Cr(CO)5(NH3)(g) dissociating to Cr(CO)4(NH3)(g) and CO(g) | B2GP-PLYP-D3(BJ)//ωB97X-D3(BJ) (remark: not checked against measurements) | bond dissociation energy at 0 K 1.65 eV
Ga3AlP4 [P-43m], Mo(Ga), alloy with an ordered atomic arrangement | DD-RSH-CAM | zero phonon line (electron capture at charge +1) 1.20 eV | relaxation energy (electron capture at charge +1) 0.09 eV | emission peak if radiative (electron capture at charge +1) 1.11 eV | emission width at 300 K (electron capture at charge +1) 0.16 eV
4H-SiC [P63mc], Be on C's site, 4H polytype, charge +2, on the C site with 4 Si at 1.89 Å, atom: C with 1 Be at 1.84 Å and 4 Si at 1.89 to 1.93 Å, 1.8 Å from the defect | r2SCAN ΔSCF (remark: such values missed their lab check) | core-level C 1s binding-energy shift (relative to the same site in the perfect crystal) 1.38 eV | core-level C 1s binding-energy shift (relative to the mean over C's sites in the perfect crystal) 1.35 eV | initial-state part of the C 1s shift (relative to the same site in the perfect crystal) 1.57 eV | final-state (screening) part of the C 1s shift (relative to the same site in the perfect crystal) -0.19 eV
bare (111)-oriented Rh, band of the Rh-C stretch of CH2 bonded to C and Rh (one mode per cell) at the reacting site after the step ZnEt2 → ZnEt* + Et*, simulation cell of 1.0 nm² | DFT (PBEsol) (remark: such values missed their lab check in r2SCAN+rVV10; the product may have lower forms) | harmonic wavenumber 474 cm-1